Computed values

Ag2CdGeS4 in #33 / r²SCAN / phonon thermal conductivity along the c axis at 300 K from r2SCAN Boltzmann transport calculations: 0.53 W/m·K
Cu2GeS3TeZn in #1, temperature: 300 / r²SCAN / phonon thermal conductivity along the c axis at 300 K from r2SCAN Boltzmann transport calculations: 5.92 W/m·K
tetragonal zirconia, temperature: 300, grain: 1 / r²SCAN / phonon thermal conductivity along the c axis at 300 K from r2SCAN Boltzmann transport calculations: 4.34 W/m·K; vs expt.: thermal conductivity = 2.5 W/(m K) (tetragonal, ceramic, 293 K, Y2O3-stabilised (Y-TZP))
CuS3Ta in #62, temperature: 300, grain: 20 / r²SCAN+rVV10 / phonon thermal conductivity along the c axis at 300 K from r2SCAN Boltzmann transport calculations: 4.56 W/m·K